First-principles data

Calculations on a Zn atom (bonded to 4 O; 3.02 Å from the defect) at an O vacancy holding one H (charge -1; as H on metal; the missing O was bonded to 1 In and 2 Zn; nearest metals Zn at 1.7 Å, Zn at 1.9 Å, In at 2.1 Å, Zn at 3.3 Å and Zn at 3.5 Å) in a-In-Zn-O (cation ratio In:Zn = 1:1) with HSE06 on r2SCAN geometries (remark: such values missed their lab check; a learned potential made the glass; it may ionize in a larger cell; metals trap two of the electrons, and in HSE06 such forms are almost never as stable as charge +1) yield a zinc-67 quadrupolar coupling C_Q of 26.4 MHz.
Calculations on Cl at the (530)[001] Σ17 symmetric tilt GB in bcc W (one impurity atom per 0.88 nm²) with DFT-PBEsol (remark: the same calculation in r2SCAN missed its lab check) yield a solute segregation energy to the lowest-energy site from a substitutional site in bulk W (negative if bound) of -2.35 eV.
Calculations on SiH$_{3}$Cl* → SiH$_{3}$* + Cl* on Co/Si-terminated CoSi(100) with 4.3 preadsorbed PF$_{3}$ per nm² (supercell area of 1.17 nm²) with optB88-vdW//rev-vdW-DF2 (remark: not checked against measurements; it may split as it lands) yield a ΔE of reaction with adsorbates at infinite separation of -0.08 eV.
With r2SCAN+rVV10, we obtain for the etch step (*Ge)(*Si)(*SiH)GeH + HF(g) → (*Ge)(*Si)GeHF + *SiH2 (HF breaking the Ge-Si dimer bond) on Si$_{0.5}$Ge$_{0.5}$(100)(2×1) with two H per dimer (one on each atom) (Ge with H at 1.54 Å, Si at 2.40 and 2.46 Å and Ge at 2.44 Å in the initial state, 2.46 Å bond ruptured, 1.22 nm² per cell) (remark: its k-points omit Γ, so the gap may be too wide; one random arrangement of the alloy) an energy of the highest occupied state of the initial slab, referenced to vacuum of -5.06 eV and a position of the slab's lowest empty level prior to reaction, with the vacuum level set to zero of -3.38 eV.
Calculations on a Ga atom (bonded to 5 O at 1.87 to 2.10 Å) in a-In-Ga-O (cation ratio In:Ga = 1:5) (sample 7, generated by quenching, no defect introduced) with DFT-r2SCAN (remark: such values missed their lab check; a learned potential made the glass) yield a ⁷¹Ga quadrupolar coupling constant C_Q of 20.9 MHz and a quadrupolar asymmetry parameter η$_{Q}$ of 0.19.
Calculations on a loss peak (mostly the symmetric C-H stretch of CH3 bonded to O) in the infrared difference spectrum (after less before, reacting groups only, field normal to the surface, 20 cm-1 line width) of the step OMe* + H* → MeOH (earlier: MeOH dissociates at a bond to H) on bare Mo(110) surface (1.1 nm² surface cell) with r2SCAN+rVV10 (remark: such values missed their lab check in r2SCAN+rVV10; the product may have lower forms) yield a wave number (harmonic) of 2999 cm^-1.
Calculations on one Ar atom in a-SnO$_{2}$ (at one cell's bottleneck, in a ring of 5 Sn and 5 O atoms, centred 1.59 Å from the nearest atom of the undisturbed glass, closest contact Ar to O 2.43 Å) with r2SCAN+rVV10 (remark: a learned potential made the glass; bonds of the glass change; a lower path may be missing) yield a length of the activated jump of 5.6 angstrom, a largest shift in position of a glass atom from before to after the hop of 1.2 angstrom, an E$_{TS}$ − E(shallower site) for that single hop at coarser settings of 2.26 eV and a diffusion barrier of that individual hop from its more stable site, with coarser settings of 3.20 eV.
Calculations on the reaction Mg* + 2 F* + 2 SiI4(g) → Mg vacancy + MgI2(g) + 2 SiFI3(g) at a top Mg atom (originally bonded to 5 F) on MgF2(110) (1.58 nm² cell) with r2SCAN+rVV10 (remark: this method missed its lab check on which materials etch) yield an overall reaction energy, normalised to the number of atoms removed of 4.50 eV.
Calculations on an O vacancy near the interface of orthorhombic HfO2(100) on amorphous Al2O3 (2.1 Å into the orthorhombic HfO2 from interface 2, at a site bonded to 3 Hf) with DFT-r2SCAN (remark: one site in one model; the same calculation in HSE06 missed its lab check) yield a thermodynamic transition level (+2/+1) with respect to the valence band maximum of orthorhombic HfO$_{2}$ of 2.81 eV, a thermodynamic transition level (+1/0) with respect to the valence band maximum of orthorhombic HfO$_{2}$ of 3.21 eV and a thermodynamic transition level (0/-2) with respect to the valence band maximum of orthorhombic HfO$_{2}$ of 4.43 eV.
Calculations on the band of the C-C stretch of CH bonded to two C (mixed with the bend of CH bonded to Al and two C; bend of CH bonded to two C and Ru; the 4th highest in wavenumber of 4 such; one mode per cell) at the reacting site after the step RuCp2 → Ru(C5H5)* + C5H5* on bare Al(111) (1.1 nm² cell) with rev-vdW-DF2 (remark: the product may have lower forms) yield a d$_{avg}$ of the bonds involved in the stretching mode of 1.426 angstrom.
Calculations on polar orthorhombic (Pca21) Hf0.75Zr0.25O2 with Ba on 6.25% of the cation sites and compensating vacancies on 3.12% of the O sites (stress-free, one quasi-random Hf23Zr7Ba2O62 cell, lowest unconstrained path found for polarization reversal in 32 formula units) with HSE06 on r2SCAN+rVV10 geometries yield a computed electronic band gap (at the transition state) of 5.44 eV.
Calculations on a C atom (bonded to 3 F, and to O of the surface) of intact adsorbed CF3 on Ir(111) surface with a 1/4 ML (2×2) oxygen overlayer in fcc hollow sites (surface concentration Γ = 0.98 nm⁻²) with r2SCAN ΔSCF on r2SCAN+rVV10 geometries (remark: not checked against measurements; a bond of the surface opens) yield a XPS chemical shift of C 1s vs. C bonded to 4 H in CH$_{4}$(g) (adsorbate-free surface work function added) of 6.28 eV, a carbon 1s chemical shift (initial-state part, relative to carbon bonded to 4 H in CH$_{4}$ vapour, after adding the work function of the surface without adsorbates) of 8.76 eV and a final-state (FS) term of the C 1s CLS (ref. C bound to 4 H in CH$_{4}$ gas, adsorbate-free surface WF added) of -2.48 eV.
With DFT-r2SCAN, we obtain for Sn$_\text{Ga}$-V$_\text{Ga}$ in zinc-blende GaAs (space group F$\bar{4}$3m) (net magnetization 1 μB (q = -1), 0 μB (q = -2)) (remark: depends on the cell's size; such energies were too low in their lab check) an E$_{em}$ for electron capture at q = -1 (vertical, if radiative) of 0.47 eV, a vertical optical ionization energy, electron to the conduction band, initial charge state -2 of 0.66 eV, a classical (Franck-Condon) emission energy for radiative hole capture at charge -2 of 0.30 eV and an E$_{abs}$ for hole photoemission to the valence band from q = -1 (vertical) of 0.49 eV.
Calculations on a C atom (in CO; bonded to O, and to N and Ga of the surface) of reacted CO (turned into CH2NO (with NH2 from the slab, on Ga)) on GaN(10-10), with one NH2 on each top Ga and one H on each top N (coverage 1.01 per nm²) with HSE06 ΔSCF on r2SCAN+rVV10 geometries (remark: not checked against measurements; other products may be lower; less sure, as electrons probably drifted into a level that the hole pulls down) yield a C 1s binding energy shift relative to C bonded to O in gas-phase CO of -5.25 eV.
With rev-vdW-DF2, we obtain for atomic Cl on Si-terminated NiSi$_{2}$(111) with 15.6 Si per nm² preadsorbed (supercell area of 1.15 nm²) a q$_{ads}$ (Bader) of -0.73 e, a ΔWF on adsorption of 0.13 eV and a maximum harmonic vibrational wavenumber of the adsorbate of 303 cm^-1.
Calculations on AbC AcB-stacked antiparallel bilayer CdI$_{2}$ (registry given bottom first, anions in caps) with rev-vdW-DF2 (remark: not checked against measurements; sensitive to the choice of valence shells) yield an interlayer gap Δz between the interfacial atomic planes of 3.412 angstrom.
With r2SCAN-D4/SMD//B3LYP-D4, we obtain for the wet-etch reaction in which aqueous F⁻ breaks the Si-Si bond of silicon modeled as a SiH(SiH$_{3}$)$_{2}$-SiH$_{3}$ cluster (2 additional explicit H₂O, etchant at 1 mol L⁻¹, associative reaction path) (remark: this method missed its lab check) a Gibbs energy of activation at 25 °C taken as the largest increase from the reactants or any preceding minimum of 104.4 kJ mol⁻¹ and a lg(k/s⁻¹) per bond from Eyring theory at 25 °C and c(etchant) = 1 mol/L of -5.5.
Calculations on loss of one H atom from adsorbed AlHI to the surface, forming AlI* and H*, on Al-terminated Ni$_{2}$Al$_{3}$(10$\bar{1}$1) with rev-vdW-DF2 (remark: this method missed its lab check) yield a forward activation barrier from the adsorbed reactant of 0.32 eV.
Calculations on a free-standing 0.63 nm thick (10-11) film of Re (space group P63/mmc) (6 atomic layers, both faces Re-terminated and cut 0.35 Å above the next layer) with RPBE on rescaled r2SCAN geometries yield a g(E$_{F}$), electronic density of states per atom at the Fermi level of 1.16 states/(eV atom).
Calculations on gaseous Ni(C2H4)(CO)2 (name: dicarbonyl(ethylene)nickel) with binary-encounter-Bethe (BEB) theory on G0W0 levels//ωB97X-D3(BJ) (remark: not checked against measurements) yield an electron-impact ionization rate constant (Maxwellian EEDF, T$_{e}$ = 2 eV) of 5.3e-16 m³/s, an electron-impact ionization rate constant (Maxwellian EEDF, T$_{e}$ = 3 eV) of 3.4e-15 m³/s, an electron-impact ionization rate constant (Maxwellian EEDF, T$_{e}$ = 5 eV) of 1.9e-14 m³/s and an electron-impact ionization rate constant (Maxwellian EEDF, T$_{e}$ = 10 eV) of 9.8e-14 m³/s.
With DFT-r2SCAN, we obtain for silicon at the Σ5 (310)[001] symmetric tilt grain boundary in bcc tantalum (one impurity atom per 1.04 nm²) (remark: only its sign was checked against measurements; the host has moments that may be an artifact; the cut leaves faces that lie above the crystal's plain ones) a solute-induced change in the work of separation per solute atom in the Rice-Wang model, solute staying where cleavage leaves it (negative = embrittling) of -0.64 eV and a change in work of separation per unit area (solute left in its as-cleaved position) of -0.10 J/m2.
With HISS, we obtain for the B$_\text{Si}$ defect in HfSiO$_{4}$ (space group I4$_{1}$/amd) (net magnetization 2 μB (q = +1), 1 μB (q = 0)) (remark: the same atoms are lower as another defect; such values missed their lab check) an E$_{em}$ for electron capture at q = +1 (vertical, if radiative) of 5.32 eV and an E$_{abs}$ for hole photoemission to the valence band from q = +1 (vertical) of 2.88 eV.
With DD-RSH-CAM, we obtain for the Cd$_\text{Ge}$ defect in α-quartz GeO$_{2}$ (remark: a charge may not be stable) a PL band width W(300 K) for electron capture by the 0 state of 0.79 eV.
Calculations on the Nb$_\text{Hf}$ defect in monoclinic HfO$_{2}$ (charge 0, spin 1/2, about C1 symmetry, nucleus: O with 1 Nb at 2.00 Å and 2 Hf at 2.07 to 2.13 Å, 2.0 Å from the atom with the most spin) with r2SCAN on HSE06 geometries (remark: the sign means little, as η is near 1) yield a ¹⁷O quadrupolar coupling constant C$_{Q}$ of 1.45 MHz.
Calculations on the aqueous cleavage of the Si-O bond of Si(CH2CH2CF3)(OH)2-OSiH3 (a cluster model of a low-k film or a silane's monolayer) by HF (3 further explicit waters, etchant at 1 mol/L, associative path) with ωB97M-V/SMD//B3LYP-D4 (remark: this method missed its lab check) yield a free energy of the pre-reaction complex with respect to the isolated reactants at 25 °C of 23.5 kJ mol⁻¹, an activation free energy ΔG‡ from the isolated reactants to TS1 at 25 °C (H transfer with formation of the Si-F bond) of 62.0 kJ mol⁻¹, a Gibbs free energy of the first intermediate (adduct) relative to the separated reactants at 25 °C of 56.7 kJ mol⁻¹, a ΔG(IM2) relative to isolated reactants (adduct, T = 25 °C) of 48.4 kJ mol⁻¹ and a product-complex free energy at 25 °C, referenced to the free reactants of 14.0 kJ mol⁻¹.
Calculations on Re_4/TaC(100) (clean surface) (lowest-lying isomer found, unreacted with the support) with r2SCAN+rVV10 (remark: this method missed its lab check) yield an E$_{b}$/n relative to isolated adatoms (positive = attractive) of 1.86 eV, an adatom detachment energy (one atom, final state an isolated adatom) of 3.37 eV, an energy per atom relative to the bulk metal of 1.78 eV, a mean adsorption energy per atom relative to free atoms (positive = exothermic) of 6.18 eV and a reaction energy for dissociation into adsorbed fragments of 2 and 2 atoms of 3.41 eV.
Calculations on an isolated slab with 6 metal-atom layers built from bulk P42/nmc ZrO$_{2}$ in the (101) orientation (Miller indices based on a 3.6 × 3.6 × 5.2 Å unit cell, unpassivated, 2 Nd_Zr + 1 V_O per 45 Å² cell, Nd in the first subsurface cation layer) with r2SCAN+rVV10 (remark: not checked against measurements; the k-mesh can miss a band edge; 4f levels left out) yield an ionization potential (IP) at the face nearest the dopants of 5.95 eV, an E$_{vac}$ − E$_{VBM}$ at the far surface of 7.16 eV, an electron affinity of the surface near the dopants of 2.05 eV, an electron affinity χ on the far side of the film of 3.26 eV and a computed electronic band gap (counting any surface states) of 3.90 eV.
With rev-vdW-DF2//r2SCAN+rVV10, we obtain for the reaction O-Ta(NMe2)4* → O-TaH(NMe2)3* + MeN=CH2 (β-hydride elimination; following O-H* + Ta(NMe2)5 → O-Ta(NMe2)4* + HNMe2; the grafted Ta is bonded to one O of the surface) on α-cristobalite SiO2(101) with 4.9 single silanols per nm² (1.63 nm² cell) (remark: not checked against measurements) an energy of the separated products relative to the initial state of 2.08 eV, a ΔE (reaction, separated products, best site found) of 1.86 eV, a reaction energy to the bound products, pre-desorption of 1.71 eV and a desorption energy of the gaseous byproduct of 0.37 eV.
With LAK on r2SCAN geometries, we obtain for an H atom (neighbours Zn at 1.68 Å (which has 3 O), In at 1.86 Å (4 O); nearest O at 2.72 and 2.79 Å) at an O vacancy holding two H (charge 0; as two H on metals; the missing O was bonded to 2 In and 1 Zn; nearest metals Zn at 1.8 Å, In at 1.9 Å, In at 2.4 Å, In at 3.1 Å and Zn at 3.6 Å) in amorphous In-Zn oxide (In:Zn = 1:2) (remark: such values missed their lab check, which had only other elements; a learned potential made the glass) a ²H quadrupole coupling constant C_Q of 0.052 MHz and a quadrupolar asymmetry parameter η$_{Q}$ of 0.77.
With DFT-r2SCAN, we obtain for N$_\text{Ge}$-N$_\text{Ge}$ in diamond-cubic Ge (at the measured lattice, charge 0, D3d symmetry, local vibrational mode: the highest of 3, shared by the defect's N and N, 2-fold degenerate) (remark: the cell may be too small) a KE(N)/KE(mode) for one of the defect's two N atoms of 0.53, a fractional contribution to the mode's kinetic energy from the defect's other nitrogen atom of 0.39 and a fractional contribution to the mode kinetic energy from a Ge neighbour 1.95 Å away from the N of the defect of 0.02.
With rev-vdW-DF2, we obtain for the reaction Zr(CH3)Cp2* → ZrCp2* + CH3* on Si-terminated ZrSi2(021) (axes c < a < b) a d(Zr–C) at the transition state for the bond being cleaved of 3.30 angstrom, an abs(ν$_{imag}$) at the TS, rigid slab of 155 cm^-1, a total net Bader charge of the adsorbed species in the TS geometry of 0.14 e and a zero-point vibrational energy correction to the forward reaction barrier of 0.00 eV.
With rev-vdW-DF2 on r2SCAN+rVV10 geometries, we obtain for one Xe atom in hydrogenated a-Si containing 10 atomic percent hydrogen (represented by H$_{12}$Si$_{108}$) (remark: not checked against measurements; a learned potential made the glass) a binding energy at the deepest site in the host (free gas as zero, negative if bound, median across 5 cells) of 0.37 eV.